At the DFT (PBEsol) level, a (110)-oriented tetragonal RuNi surface (P4/mmm) (5.4 Å thick) shows a surface energy per unit area of 2.9 J/m^2.